First-principles data

compound, case, theory, remark, result
amorphous SiO2 with 4.1 OH per nm², "bis(cyclopentadienyl)cobalt adsorbed on a full inhibitor layer of (dimethylamino)trimethylsilane (bound by SiMe3(NMe2) + H* → SiC3H9* + C2H7N; 2.8 per nm²), less one molecule per cell,, 1.45 nm² cell", transition-state theory on optB88-vdW//r²SCAN+rVV10, not checked against measurements; one patch of a glass that a learned potential made; the slab has a lower form; with estimated vibrations, Arrhenius activation energy of molecular desorption (250 °C) 0.82 eV; log10 of the rate constant of molecular desorption in s⁻¹ (150 °C) 6.3; log10 of the rate constant of molecular desorption in s⁻¹ (250 °C) 8.2; log10 of the rate constant of molecular desorption in s⁻¹ (350 °C) 9.5
a-Si3N4 with 4.3 NH2/nm² and 4.3 NH/nm², "hydridodimethylaluminium adsorbed, lateral cell area: 1.16 nm²", transition-state theory on optB88-vdW//r²SCAN+rVV10, not checked against measurements; one patch of a glass that a learned potential made; the slab has a lower form, Arrhenius activation energy of molecular desorption (250 °C) 1.72 eV; log10 of the rate constant of molecular desorption in s⁻¹ (150 °C) -1.6; log10 of the rate constant of molecular desorption in s⁻¹ (250 °C) 2.3; log10 of the rate constant of molecular desorption in s⁻¹ (350 °C) 4.9; log10 of the rate constant of molecular desorption in s⁻¹ (450 °C) 6.8